Simulation summary

According to r²SCAN+rVV10, a vacuum-separated HfO2 (001) slab containing 6 cation planes and constructed from the non-centrosymmetric orthorhombic structure (space group Pca2_1) (26 Å² surface cell with NH occupying 1 of the O sites on each side, polar along [001], faces identified by polarization as cut) (remark: not checked against measurements; the film left that phase as it relaxed, and what it became depends on the search) has a half the slab's total excess 2D stress along the 5.01 Å lattice vector (tensile positive) of -0.42 N/m, an excess stress per surface transverse to the 5.01 Å cell edge (positive values tensile) of 6.08 N/m and an excess shear stress abs(σ12) per slab surface (axis 1 along the 5.01 Å lattice vector) of 5.34 N/m.